Crystal; Symmetry; System; Theory; Remark; Result
zinc-blende GeSi; -; interstitial W (Wᵢ); DFT-HSE06; -; "(+1/0) CTL above the VBM 0.37 eV; (+1/0) CTL below the CBM 0.73 eV"
GST124; R3m; native Sb interstitial (Sbᵢ); DFT-HSE06; -; "(+3/+1) CTL above the VBM 0.28 eV; (+3/+1) CTL below the CBM 0.12 eV"
Zn₂CdTe₃; Cc; Gd replacing Cd (Gd_{Cd}); r²SCAN+rVV10 with HSE06 band edges; "further charges may be stable; 4f levels left out"; "(+1/−1) CTL above the VBM 1.92 eV; (+1/−1) CTL below the CBM 0.09 eV"
β-vanadium(V) oxide; -; F replacing O (F_{O}), 2e site (0.68, 0.25, 0.0); DD-RSH-CAM; further charges may be stable; "(+1/0) CTL above the VBM 2.00 eV; (+1/0) CTL below the CBM 1.80 eV"
Zn₂GeSiN₄; P2₁; Zn monovacancy (V_{Zn}), Wyckoff position 2a (0.08, 0, 0.37); DFT-HSE06; further charges may be stable; "(+4/+2) CTL above the VBM 0.18 eV; (+4/+2) CTL below the CBM 3.98 eV; (+2/+1) CTL above the VBM 0.21 eV; (+2/+1) CTL below the CBM 3.94 eV"
Mo₃InLiO₈; P3m1; O monovacancy (V_{O}), Wyckoff 3d, x = 0.16, y = 0.84, z = 0.78; DFT-HSE06; -; "(−1/−2) CTL above the VBM 2.33 eV; (−1/−2) CTL below the CBM 0.35 eV"
Ba4Hf3O10; I4/mmm; Nb on Hf's site, site 2a at 0 0 0; r²SCAN with HSE06 band edges; -; "(+1/0) CTL above the VBM 4.21 eV; (+1/0) CTL below the CBM 0.97 eV; (0/−1) CTL below the CBM 0.60 eV"
TiHf₃O₈; I4̄2m; Nb replacing Hf (Nb_{Hf}), Wyckoff 4d, x = 0, y = 0.5, z = 0.25; r²SCAN with HSE06 band edges; further charges may be stable; "(+1/0) CTL above the VBM 4.07 eV; (+1/0) CTL below the CBM 1.09 eV; (0/−1) CTL above the VBM 4.48 eV; (0/−1) CTL below the CBM 0.68 eV"
a-ZrO₂; -; interstitial Pt (Ptᵢ), arithmetic mean over sites; DFT-HSE06; "this method failed its lab check; a learned potential made the glass"; "(+3/+2) CTL above the VBM 1.03 eV; (+3/+2) CTL below the CBM 4.18 eV; (+2/+1) CTL above the VBM 3.33 eV; (+2/+1) CTL below the CBM 1.87 eV; (+1/0) CTL above the VBM 2.36 eV; (+1/0) CTL below the CBM 2.85 eV"
La₃Ba₄F₁₇; P1; Ba monovacancy (V_{Ba}), Wyckoff position 1a (0.04, 0.63, 0.79); DFT-HSE06; -; "(0/−1) CTL above the VBM 0.64 eV; (0/−1) CTL below the CBM 7.64 eV"
monoclinic HfO2; P21/c; Nb on Hf's site next to interstitial O; DFT-r2SCAN; the host may rearrange around Nb_Hf–O_i(-3); (−2/−3) CTL above the VBM 4.03 eV
3R-tungsten disulphide; -; Cl replacing S (Cl_{S}), Wyckoff position 3a (0, 0, 0.42); DFT-HSE06; -; "(+1/0) CTL above the VBM 1.19 eV; (+1/0) CTL below the CBM 0.42 eV; (0/−1) CTL above the VBM 1.51 eV; (0/−1) CTL below the CBM 0.10 eV"
TlVO₉S₂; P2₁2₁2₁; Cr replacing vanadium (Cr_{V}); r²SCAN with HSE06 band edges; -; (+1/0) CTL above the VBM 0.47 eV
α-iron tetraphosphide; -; Si replacing P (Si_{P}), 4e site (0.49, 0.22, 0.97); DD-RSH-CAM; -; "(0/−1) CTL above the VBM 1.11 eV; (0/−1) CTL below the CBM 0.71 eV"
rhombohedral perovskite LAO; -; H–Sr defect pair (Hᵢ–Sr_{La}); PBE0; -; "(+1/0) CTL above the VBM 0.46 eV; (0/−2) CTL above the VBM 4.88 eV"
a-ZnSnO₃; -; interstitial Co (Coᵢ), arithmetic mean over sites; DFT-HSE06; "this method failed its lab check; a learned potential made the glass; often metastable"; "(+4/+3) CTL above the VBM 0.10 eV; (+4/+3) CTL below the CBM 2.40 eV"